DFT results

Crystal; System; Theory; Remark; Result
the reaction SiHCl2* → SiCl2* + H* on Si-terminated TiSi(210) (axes b < c < a); -; RPBE//rev-vdW-DF2; -; activation energy (Ea) relative to the adsorbed reactant state 0.36 eV
CCCC* dissociation into CCC* and C* on the Ni/Si-terminated NiSi(111) surface; -; optB88-vdW//rev-vdW-DF2; "the same calculation in rev-vdW-DF2 missed its lab check; the saddle has no imaginary mode on a rigid slab; the surface itself rearranges; the barrier may be too low, as DFT didn't follow the whole path; the barrier may be far too high, as the path may not begin at the reactant's lowest pose"; activation energy (Ea) relative to the adsorbed reactant state 1.64 eV
scission of surface-bound CH3C(N)NC(CH)O into surface-bound CH3C(N)N and CHCO on Cu(111); -; RPBE//rev-vdW-DF2; -; activation energy (Ea) relative to the adsorbed reactant state 1.00 eV
reaction Hdmap* → dmap* + H* on Ni(111); Hdmap: 1-dimethylamino-2-propanol, dmap: 1-dimethylamino-2-propoxide; r2SCAN+rVV10//rev-vdW-DF2; the same calculation in rev-vdW-DF2 missed its lab check; "activation energy (Ea) relative to the adsorbed reactant state 0.55 eV; apparent activation energy relative to the gas-phase reactant -0.78 eV"
PH2* dissociation to PH* + H* on Si-terminated IrSi(011) (cell axes ordered b < a < c); -; r2SCAN+rVV10//rev-vdW-DF2; the same calculation in rev-vdW-DF2 missed its lab check; activation energy (Ea) relative to the adsorbed reactant state 0.65 eV
the reaction CH3* → CH2* + H* on Mo(110); -; rev-vdW-DF2; this method missed its lab check; activation energy (Ea) relative to the adsorbed reactant state 0.65 eV
the reaction Zr(N(CH3)2)2(Cp)* → Zr(N(CH3)2)(Cp)* + N(CH3)2* on Si-terminated ZrSi2(021) (axes c < a < b); -; RPBE//rev-vdW-DF2; "the barrier may be far too high, as the path may not begin at the reactant's lowest pose; the top lies below the separated reactants or products"; activation energy (Ea) relative to the adsorbed reactant state -0.01 eV
the reaction CHNH* → CNH* + H* on Si-terminated CoSi2(111); -; r2SCAN+rVV10//rev-vdW-DF2; "the same calculation in rev-vdW-DF2 missed its lab check; the barrier may be too low, as DFT didn't follow the whole path"; activation energy (Ea) relative to the adsorbed reactant state 1.42 eV
decomposition of Ta(CH3O)5* to Ta(CH3O)4* + CH3O* on Al-terminated Al3Ta(110) with an overlayer of 17.2 Al atoms nm⁻²; 1.86 nm² cell; RPBE//rev-vdW-DF2; the barrier may be too high, as the path starts above the reactants' lowest state; "activation energy (Ea) relative to the adsorbed reactant state 1.13 eV; apparent activation energy relative to the gas-phase reactant 0.99 eV"
reaction Al(N(CH3)2)I2* → AlI2* + N(CH3)2* on Al-terminated θ-CuAl2(001); -; r2SCAN+rVV10//rev-vdW-DF2; the same calculation in rev-vdW-DF2 missed its lab check; "activation energy (Ea) relative to the adsorbed reactant state 1.12 eV; apparent activation energy relative to the gas-phase reactant -1.44 eV"
CH3* → CH2* + H* on CH3-precovered Rh(111) (6.0 CH3/nm²); 1.01 nm² cell; optB88-vdW//rev-vdW-DF2; "the same calculation in rev-vdW-DF2 missed its lab check on clean surfaces' barriers; the search may have missed a lower arrangement of the layer"; "activation energy (Ea) relative to the adsorbed reactant state 0.27 eV; activation barrier for the back reaction starting from separately adsorbed products 0.53 eV; coverage-induced shift of the transition-state energy from its clean-surface value, both relative to the gas phase -0.05 eV"
scission of surface-bound C2H5 into surface-bound CH3 and CH2 on Ru(0001); -; optB88-vdW//rev-vdW-DF2; the same calculation in rev-vdW-DF2 missed its lab check; activation energy (Ea) relative to the adsorbed reactant state 0.99 eV